Within r²SCAN+rVV10//rev-vdW-DF2, the reaction Me-amd* → CH3NC(CH3)NCH2* + H* on Sc/Si-terminated ScSi(010) (axes c < a < b) (Me-amd: N,N'-dimethylacetamidinate) (remark: the same calculation in rev-vdW-DF2 missed its lab check) is found to have an activation barrier from the adsorbed reactant of 1.54 eV.
Palladium on the tantalum site (Pd_Ta) in B-Ta2O5 (C2/c, #15) was studied in DD-RSH-CAM (remark: a charge may not be stable; a further charge may be stable), where its lowest stable charge equals -5 e.
the gas-phase protolysis Al(N(CH3)2)3 + PH3 → Al(N(CH3)2)2(PH2) + HN(CH3)2 was studied in PW6B95-D3(BJ)//ωB97X-D3(BJ), where its reaction enthalpy at 298 K equals 34.6 kJ/mol.
Within PBE0-D3(BJ)/SMD//B3LYP-D4, the breaking of the Si-N bond by HF2⁻(aq) in SiN_x modeled as the cluster SiF3-N(SiH3)2 (plus 2 explicit H2O, etchant conc. 1 M, proceeding associatively) (remark: this method missed its lab check; the change with temperature is unreliable; ωB97M-V's Si-N barriers are far below those from measured etch rates) is found to have a log10 of the Eyring rate per bond in s⁻¹ (80 °C, 1 mol/L of etchant) of 6.0.
Within transition-state theory on RPBE//r²SCAN+rVV10, the reaction O-H* + Si2Cl6 → O-Si(SiCl3)Cl2* + HCl (first ligand exchange; SiCl3 = trichlorosilyl) on TiN(111) surface with every next-layer N site taken by O and H bound to one O in three (0.93 nm² surface cell) (remark: r2SCAN+rVV10 missed its lab check on barriers) is found to have a log10 of the rate of crossing the barrier in s⁻¹ (from the gas at 1 Torr, per free site, 100 °C) of -24.4, a log10 of the rate of crossing the barrier in s⁻¹ (from the gas at 1 Torr, per free site, 200 °C) of -19.4, a log10 of the rate of crossing the barrier in s⁻¹ (from the gas at 1 Torr, per free site, 300 °C) of -16.1 and a log10 of the rate of crossing the barrier in s⁻¹ (from the gas at 1 Torr, per free site, 400 °C) of -13.8.
The carbon–tungsten complex (C_O–W_Hf) in ordered Hf0.5Zr0.5O2 (Pc, #7) (polar orthorhombic phase, Hf and Zr in alternate (001) planes, charge 0, at a 3-fold site of O, C1 symmetry, local vibrational mode: the only one, mainly a stretch of W-C) was studied in HSE06 at r²SCAN's lattice (remark: its lab check passed, but had no case like this), where its harmonic wavenumber equals 1103 cm-1.
The magnesium–zirconium complex (Mg_Al–Zr_Al) in wurtzite AlN (P63mc, #186) (charge +1, spin 1/2, about Cs symmetry, nucleus: Al with 4 N at 1.89 to 1.90 Å, 2.85 Å from the atom with the most spin) was studied in HSE06, where its quadrupole coupling eQVzz/h of ²⁷Al equals 1.20 MHz, its field-gradient asymmetry η equals 0.03, its net spin on the atom (in its Voronoi cell) equals -0.005 electrons, its net s spin on the atom (in its PAW sphere) equals 0.001 electrons, its net p spin on the atom (in its PAW sphere) equals -0.002 electrons and its net d spin on the atom (in its PAW sphere) equals -0.001 electrons.
Within HSE06, manganese on the titanium site (Mn_Ti) in rutile TiO2 (P42/mnm, #136) (charge -2, spin 5/2, about D2h symmetry, nucleus: O with 2 Ti at 1.86 to 1.87 Å and 1 Mn at 2.07 Å, 2.07 Å from the atom with the most spin, mean of 2 alike) is found to have an isotropic ¹⁷O hyperfine coupling a of -7.28 MHz, an axial ¹⁷O hyperfine coupling b (A∥ = a + 2b) of -0.34 MHz, a quadrupole coupling eQVzz/h of ¹⁷O of -1.51 MHz, a field-gradient asymmetry η of 0.71, a net spin on the atom (in its Voronoi cell) of 0.024 electrons and a net s spin on the atom (in its PAW sphere) of 0.003 electrons.
Copper on the silicon site (Cu_Si) in zircon (ZrSiO4) was studied in HSE06 (remark: this method missed its lab check), where its highest stable charge equals 1 e and its lowest stable charge equals -3 e.
The reaction PH2C(CH3)3(g) → PHC(CH3)3* + H* (dissociative adsorption; PHC(CH3)3 goes to the Si rest atom and H to the Si adatom) at an adatom and the nearest rest atom (bare Si and bare Si) on clean Si(111)-2×2 with adatoms (1.54 nm² cell) was studied in transition-state theory on r²SCAN+rVV10 (remark: this method missed its lab check on barriers; the path was followed in a higher electronic state; the surface has already gained unpaired spins), where its log10 of the rate constant of crossing the barrier in s⁻¹ (from the adsorbed state, 400 °C) equals 11.1, its log10 of the rate constant of crossing the barrier in s⁻¹ (from the adsorbed state, 600 °C) equals 11.5, its log10 of the rate constant of crossing the barrier in s⁻¹ (from the adsorbed state, 800 °C) equals 11.8 and its log10 of the rate constant of crossing the barrier in s⁻¹ (from the adsorbed state, 1000 °C) equals 12.0.
the fcc Cu Σ13 (431)[-111] symmetric tilt grain boundary containing Ta (Cu substitutional site, 3.1 Å off the boundary plane, 1 solute/0.98 nm²) was studied in r2SCAN (remark: this method missed its lab check), where its segregation energy from a substitutional site in bulk Cu (negative if bound) equals -0.38 eV.
Within HSE06, strontium on the indium site (Sr_In) in InSb-I is found to have a distance from the Sr atom to its nearest neighbour, Sb (charge 0) of 3.10 Å, a displacement of the Sr atom from the lattice site (charge 0) of 1.20 Å, a distance from the Sr atom to its nearest neighbour, Sb (charge -1) of 3.07 Å and a displacement of the Sr atom from the lattice site (charge -1) of 2.23 Å.
Within LAK ΔSCF on r²SCAN geometries, a Zn atom (with a share of the trapped electrons; neighbours O at 2.05, 2.11, 2.11 and 2.33 Å; nearest metal Ga at 2.41 Å; 5.27 Å from the defect) at interstitial H (charge -1; as a hydroxyl; nearest metals Ga at 2.3 Å, In at 2.6 Å, In at 2.8 Å, In at 2.8 Å and Ga at 3.0 Å) in amorphous In-Ga-Zn oxide (In:Ga:Zn = 3:1:2) (remark: not checked against measurements; a learned potential made the glass; it may ionize in a larger cell; metals trap two of the electrons, and in HSE06 such forms are almost never as stable as charge +1; without the cell's charged background, about 0.2 eV higher per unit of positive charge) is found to have a core-level Zn 2p binding-energy shift (relative to its element's mean in the defect-free film) of -0.45 eV.
Within HSE06 on r²SCAN geometries, an O atom (bonded to 2 In and 1 Ga; 3.03 Å from the defect) at an O vacancy holding two H (charge 0; as two H on metals; the missing O was bonded to 2 In and 1 Ga; nearest metals Ga at 1.9 Å, Ga at 2.7 Å, In at 2.9 Å, Ga at 3.2 Å and In at 3.3 Å) in amorphous InGaO_x (In/Ga = 1/2) (remark: such values missed their lab check; a learned potential made the glass) is found to have a quadrupole coupling C_Q of ¹⁷O of 6.24 MHz.
An O atom (bonded to 1 In, 2 Ga and 1 Zn; to 2 Ga and 1 Zn without the defect; 3.10 Å from the defect) at an O vacancy with one H 2.3 Å away (charge -1; as H on metal; the missing O was bonded to 1 In and 2 Ga; the metals nearest to the vacant site are Ga at 1.5 Å, Zn at 1.6 Å, Zn at 2.3 Å, Ga at 2.5 Å and Ga at 3.0 Å) in a-InGaZnO4 was studied in HSE06 on r²SCAN geometries (remark: such values missed their lab check; a learned potential made the glass; metals trap two of the electrons, and in HSE06 such forms are almost never as stable as charge +1), where its quadrupole coupling C_Q of ¹⁷O equals 3.43 MHz.
Within harmonic transition-state theory on r²SCAN+rVV10//rev-vdW-DF2, the surface reaction SiI2CH3* → CH3* + SiI2* on the Si termination of HfSi(210) indexed with b < c < a (remark: the same calculation in rev-vdW-DF2 missed its lab check on barriers; only an estimate, as no saddle converged) is found to have a log10 of the forward rate constant in s⁻¹ (200 °C) of -9.3, a log10 of the forward rate constant in s⁻¹ (300 °C) of -5.3, a log10 of the forward rate constant in s⁻¹ (400 °C) of -2.5 and a log10 of the backward rate constant in s⁻¹ (300 °C, per site at unit coverages) of 0.9.
Within HSE06 on r²SCAN geometries, Be-doped 4H-SiC (P6₃mc, 1.56% of Si sites substituted, 7.6×10²⁰ cm⁻³) (neutral dopant in a periodic supercell, hexagonal site with 4 C neighbors, undoped r2SCAN lattice parameters, 3m site symmetry, without SOC) (remark: not checked against measurements; another form is close in energy, and other methods may prefer it; its carriers are neither clearly free nor bound) is found to have a magnetic moment per dopant of 1.99 μB, a magnetic moment on Be of 0.09 μB and a magnetic moment on Be's neighbors of 0.67 μB.
Within HSE06-D3(BJ)//r²SCAN+rVV10, the reaction O-La(iPrCp)2* + H2O + H2O → O-La(iPrCp)(OH)* + iPrCpH + H2O (co-reactant's ligand exchange; following O-H* + La(iPrCp)3 → O-La(iPrCp)2* + iPrCpH; the grafted La is bonded to two O and two OH of the surface) on α-cristobalite SiO2(101) with a single-silanol density of 4.9 nm⁻² (1.63 nm² supercell) (remark: r2SCAN+rVV10 missed its lab check on barriers; a higher saddle may lie on the way) is found to have an activation barrier (from the adsorbed state) of 1.55 eV, a transition-state energy (relative to the separated reactants) of -0.06 eV, a reverse barrier (from the adsorbed products) of 0.92 eV and an overall barrier (largest rise from any state to a later one, desorption included) of 2.10 eV.
Within rev-vdW-DF2, the reaction SiH3N(CH3)2* → N(CH3)2* + SiH3* on Ni-terminated δ-Ni2Si(100) (axes b < a < c) precovered with 5.7 CO per nm² (surface cell area 1.05 nm²) (remark: this method missed its lab check on clean surfaces' barriers; the layer rearranges into a higher form than its reference, and a lower one may exist; an adsorbed state may be short-lived; it may split as it lands; only an estimate, as no saddle converged) is found to have an activation barrier from the adsorbed reactant of 0.82 eV.
Within ωB97M-V//ωB97X-D3(BJ), the gas-phase reaction of Pt(CH3)2(CO) with CH3CH2I giving the oxidative-addition product Pt(C2H5)(CH3)2I(CO) (remark: this method missed its lab check on activation energies; backside and radical paths weren't searched) is found to have an activation enthalpy at 298 K (from separated reactants, singlet path) of 35.1 kJ/mol.
Within HSE06, the nitrogen–zirconium complex (N_O–Zr_Hf) in monoclinic HfO2 (charge +2, spin 1/2, on the O site with 3 Hf at a mean 2.08 Å, about C1 symmetry, nucleus: O with 3 Hf at 2.05 to 2.11 Å, 2.69 Å from the atom with the most spin) is found to have a principal ¹⁷O hyperfine value (smallest in size) of -4.08 MHz, a principal ¹⁷O hyperfine value (middle in size) of -4.15 MHz, a principal ¹⁷O hyperfine value (largest in size) of -19.0 MHz and a core-polarization part of the isotropic ¹⁷O hyperfine coupling of 3.90 MHz.
Within optB88-vdW//rev-vdW-DF2, the elementary step SiHCl3* → SiCl3* + H* on the Si termination of Mo3Si(110) at 8.9 nm⁻² Cl precoverage (surface cell area 1.35 nm²) (remark: the same calculation in rev-vdW-DF2 missed its lab check on clean surfaces' barriers; the layer rearranges into a higher form than its reference, and a lower one may exist; DFT didn't follow the whole path; it binds differently on the clean surface; the clean surface's value is doubtful) is found to have an energy of the transition state less that on the clean surface, both relative to the gas of 2.98 eV.
Within r2SCAN, an O vacancy holding two H (charge +2) in amorphous In-Ga-Zn oxide (In:Ga:Zn = 1:1:2) (remark: not checked against measurements; a learned potential made the glass; without the cell's charged background, about 0.2 eV higher per unit of positive charge; with the core hole its sign may differ; some sites include a lasting rearrangement of the glass) is found to have an initial-state O 1s binding-energy shift (averaged over the O other than a hydroxyl's within 4 Å of the defect, relative to the same atoms without it, mean over 8 sites) of 0.19 eV, an initial-state O 1s binding-energy shift (averaged over the O other than a hydroxyl's within 4 Å of the defect, relative to the same atoms without it, lowest of 8 sites) of 0.02 eV and an initial-state O 1s binding-energy shift (averaged over the O other than a hydroxyl's within 4 Å of the defect, relative to the same atoms without it, highest of 8 sites) of 0.29 eV.
Within HSE06, an O vacancy near the a-Al2O3/ZnO(11-20) interface (a-Al2O3 side, 5.3 Å from interface 1, site with 3 Al nearest neighbors) (remark: one site in one model; one charge is only metastable; includes a wider rearrangement of the stack; not converged with the cell's size; a lower structure may be missing; this method missed its lab check; includes rebonding) is found to have a vertical level above valence band of ZnO (charge +1 to +2) of 1.31 eV, a relaxation energy after the vertical transition (charge +1 to +2) of 3.18 eV and a mass-weighted displacement ΔQ between the charge states (+2/+1) of 13.8 amu^½ Å.
A Zn atom (bonded to 4 O at 1.88 to 2.00 Å) in amorphous InGaZnO_x (In/Ga/Zn molar ratio 1/3/6) (quenched structure 5, no defects) was studied in LAK on r²SCAN geometries (remark: such values missed their lab check; a learned potential made the glass), where its quadrupole coupling C_Q of ⁶⁷Zn equals -18.9 MHz.
the reaction Al(CH3)2* + CuI* → Al(CH3)2I* + Cu* on Al/Cu-terminated η2-CuAl(001) (axes b < c < a) was studied in harmonic transition-state theory on RPBE//rev-vdW-DF2, where its log10 of the forward rate constant in s⁻¹ (200 °C, per site at unit coverages) equals 4.8, its log10 of the forward rate constant in s⁻¹ (300 °C, per site at unit coverages) equals 6.2, its log10 of the forward rate constant in s⁻¹ (400 °C, per site at unit coverages) equals 7.2 and its log10 of the backward rate constant in s⁻¹ (300 °C, per site at unit coverages) equals 9.0.
Within r²SCAN+rVV10, the reaction Si-O + HBr → Si-Br + H-O of one molecule with one Si-O bond in amorphous Si36F8O68 representing fluorosilicate glass (SiOF) with 7 at.% F (at one 1.62 Å bond picked for a low transition state, with the attacked Si bonded to 1 F and 3 O, and the leaving O to 2 Si at an angle of 122° to the bond, with the molecule beside it, before it reacts) (remark: the glass is a bond-switching model) is found to have a Bader charge of the attacked Si of 3.27 e, a Bader charge of the leaving O of -1.62 e, a Bader charge of the molecule's Br of -0.13 e and a Bader charge of the transferred H of 0.17 e.
Within RPBE//r²SCAN+rVV10, the etch step (*N)(*O)2Si(NH2) + HCl(g) → (*O)2SiCl(NH2) + *NH (HCl breaking the Si-N back bond) on amorphous Si2N2O surface with 1.7 NH2/nm², 3.4 OH/nm² and 3.4 NH/nm² (at the Si atom initially bonded to two O (1.63, 1.64 Å) and two N (1.71, 1.72 Å), 1.72 Å bond cleaved, 1.18 nm² surface cell) (remark: r2SCAN+rVV10 missed its lab check on barriers; a proton is already shared or passed in the adsorbed state; its edge-sharing tetrahedra may be unusually reactive; one patch of a glass that a learned potential made; one site of one small amorphous model; the surface is metastable, as it has a lower form) is found to have an activation barrier (from the adsorbed state) of 1.57 eV.
Chlorine on the nitrogen site (Cl_N) in BN (F-43m, #216) (zero net charge) was studied in PBEsol (partly with r²SCAN force constants) + T-matrix and Boltzmann transport (remark: the same calculation in r2SCAN missed its lab check; from a small supercell, whose images affect the defect strongly), where its threshold defect concentration (lowering the lattice thermal conductivity at 300 K by 10%) equals 3.5e+18 cm⁻³ and its threshold defect concentration (lowering the lattice thermal conductivity at 300 K by 50%) equals 5.9e+19 cm⁻³.
An O atom (bonded to 1 In and 2 Ga; 3.83 Å from the defect) at an O vacancy holding two H (charge +2; as one H on metal and a hydroxyl; the missing O was bonded to 2 Ga and 1 Zn; nearest metals Ga at 1.6 Å, Zn at 2.7 Å, Ga at 2.8 Å, Ga at 2.8 Å and Ga at 3.1 Å) in amorphous InGaZnO_x (In/Ga/Zn molar ratio 1/2/1) was studied in r2SCAN (remark: not checked against measurements; a learned potential made the glass; without the cell's charged background, about 0.2 eV higher per unit of positive charge; with the core hole its sign may differ), where its initial-state O 1s binding-energy shift (relative to its element's mean in the defect-free film) equals -0.01 eV and its initial-state O 1s binding-energy shift (relative to the same atom without the defect) equals 0.24 eV.
The tantalum interstitial (Ta_i) in orthorhombic Sb2Se3 (Pnma, #62) was studied in DD-RSH-CAM (remark: this charge state isn't settled), where its distance from the Ta atom to its nearest neighbour, Se (charge +5) equals 2.39 Å and its distance from the Ta atom to its nearest neighbour, Se (charge -1) equals 2.36 Å.
An In atom (bonded to 5 O; 2.85 Å from the defect) at interstitial H (charge -1; as a hydroxyl; nearest metals Zn at 2.5 Å, In at 2.8 Å, In at 3.0 Å, In at 3.1 Å and Zn at 3.2 Å) in amorphous InGaZnO_x (In/Ga/Zn molar ratio 2/1/2) was studied in r2SCAN (remark: such values missed their lab check, which had only other elements; a learned potential made the glass; metals trap two of the electrons, and in HSE06 such forms are almost never as stable as charge +1), where its quadrupole coupling C_Q of ¹¹⁵In equals -257 MHz and its field-gradient asymmetry η equals 0.63.